Computed values

We ran GW (G0W0 from PBE) on Hg1 Mg2 Se1 Te2 [#156] (ε$_{biax}$ = +1.2% in the (0001) plane) and found that its calculated smallest direct gap is 0.864 eV.
We ran PBE+SOC on cubic perovskite CsPbF$_{3}$ (-1.5% [001] uniaxial strain) and found that its calculated smallest direct gap is 1.573 eV.